Compound, Symmetry, Theory, Result
Zn₂RhLa₅, "Pbam, no. 55", r²SCAN, worst-axis ρ0λ 41.2 ×10⁻¹⁶ Ω m²
Ti₈C₃N₃S₂, "P-3m1, no. 164", r²SCAN, worst-axis ρ0λ 31.3 ×10⁻¹⁶ Ω m²
Mn₄SbSe₈, "R-3m, no. 166", r²SCAN, worst-axis ρ0λ 72.1 ×10⁻¹⁶ Ω m²; spin polarization of the current 100 %
Sn₂BiAgSe₄, "P2/m, no. 10", r2SCAN+rVV10, worst-axis ρ0λ 190 ×10⁻¹⁶ Ω m²
CaMgPdGe2, I-4m2, r²SCAN, worst-axis ρ0λ 21.8 ×10⁻¹⁶ Ω m²
Y8Co5, P21/c, r²SCAN, worst-axis ρ0λ 122 ×10⁻¹⁶ Ω m²
Cu₂Rh₅La₂Sb, "P4/mbm, no. 127", r²SCAN, worst-axis ρ0λ 22.2 ×10⁻¹⁶ Ω m²
AlGa₄La, "Cmcm, no. 63", r²SCAN, worst-axis ρ0λ 15.7 ×10⁻¹⁶ Ω m²
Sc4CuGa3, R-3m, r²SCAN, worst-axis ρ0λ 18.7 ×10⁻¹⁶ Ω m²
AlSrAs, "Pnma, no. 62", r2SCAN+rVV10, worst-axis ρ0λ 327 ×10⁻¹⁶ Ω m²
InBi₄Se₇, "P-3m1, no. 164", r2SCAN+rVV10, worst-axis ρ0λ 175 ×10⁻¹⁶ Ω m²
AuBi₃Se₂, "P-3m1, no. 164", r2SCAN+rVV10, worst-axis ρ0λ 86.9 ×10⁻¹⁶ Ω m²
Ga₂Mo₂Y, "I4/mmm, no. 139", r²SCAN, worst-axis ρ0λ 34.6 ×10⁻¹⁶ Ω m²
ordered Hf₀.₂₅Ti₀.₇₅P, "P3m1, no. 156", r²SCAN, worst-axis ρ0λ 36.0 ×10⁻¹⁶ Ω m²
FeYB₄, "Pbam, no. 55", r²SCAN, worst-axis ρ0λ 46.2 ×10⁻¹⁶ Ω m²
AuAg₅Te₆, "C2/m, no. 12", r2SCAN+rVV10, worst-axis ρ0λ 20.5 ×10⁻¹⁶ Ω m²
Zn₂PdLa₂, "C2/m, no. 12", r²SCAN, worst-axis ρ0λ 27.5 ×10⁻¹⁶ Ω m²
Ga₃Pr₅, "P4/ncc, no. 130", r²SCAN, worst-axis ρ0λ 55.8 ×10⁻¹⁶ Ω m²; spin polarization of the current 13 %
Co₂VPaH₆, "R-3m, no. 166", r²SCAN, worst-axis ρ0λ 62.2 ×10⁻¹⁶ Ω m²; spin polarization of the current 95 %
Hf6ZnIn, P4/mmm, r²SCAN, worst-axis ρ0λ 16.8 ×10⁻¹⁶ Ω m²
Al₂Zn₄Sr₃, "C2/m, no. 12", r²SCAN, worst-axis ρ0λ 32.7 ×10⁻¹⁶ Ω m²
ZnRh₃La₂P₄, "P-4m2, no. 115", r²SCAN, worst-axis ρ0λ 44.9 ×10⁻¹⁶ Ω m²
Cu₅Mn, "C2/m, no. 12", r²SCAN, worst-axis ρ0λ 10.5 ×10⁻¹⁶ Ω m²; spin polarization of the current 53 %
V4AlC2P, P-6m2, r²SCAN, worst-axis ρ0λ 57.1 ×10⁻¹⁶ Ω m²